PBEsol predicts that monoclinic Cs2ThSnS4 in #10 (remark: without LO-TO splitting) has a highest optical phonon frequency at Γ of 284 cm-1.
r2SCAN gives orthorhombic Ag2In in #63 ((001) biaxial strain, ε = -0.75%) (remark: doubtful: the k-mesh, or the interpolation on it, may be too coarse; without LO-TO splitting) a highest optical phonon frequency at Γ of 159 cm-1.
HSE06 gives tetragonal MgZr2Au3 in #123 (lattice parameters set to MgTi2Au3 values) (remark: without LO-TO splitting) a highest optical phonon frequency at Γ of 287 cm-1.
PET-OMat-S (machine-learned potential) gives rhombohedral Sn2Si2Ge in #160 (-1.6% [0001] uniaxial strain) (remark: without LO-TO splitting) a highest optical phonon frequency at Γ of 381 cm-1.
r2SCAN predicts that RbLaPbF6 in P3 (remark: without LO-TO splitting) has a highest optical phonon frequency at Γ of 395 cm-1.
CHGNet 0.3.0 (machine-learned potential) gives Cu3Au-type VPt3 (remark: without LO-TO splitting) a highest optical phonon frequency at Γ of 130 cm-1.
r2SCAN predicts that trigonal Sr2CN2F2 in #164 (+1% [1-100] uniaxial strain) (remark: without LO-TO splitting) has a highest optical phonon frequency at Γ of 2118 cm-1.
LDA gives cubic Y2CuAl in #225 (remark: without LO-TO splitting) a highest optical phonon frequency at Γ of 257 cm-1.
HSE06 gives Sr2ZnSe2F2 in P-4m2 (on the lattice of Sr2ZnTe2F2) (remark: without LO-TO splitting) a highest optical phonon frequency at Γ of 264 cm-1.
PBEsol gives WAl2Cu in P4/mmm (remark: without LO-TO splitting) a highest optical phonon frequency at Γ of 299 cm-1.
r2SCAN+D3(BJ) gives trigonal AlSCl in #156 (remark: without LO-TO splitting) a highest optical phonon frequency at Γ of 585 cm-1.
HSE06 predicts that ThNBr in P4/nmm (remark: doubtful: it relaxed to a cell whose proportions differ from the given one's by over 8%; without LO-TO splitting) has a highest optical phonon frequency at Γ of 610 cm-1.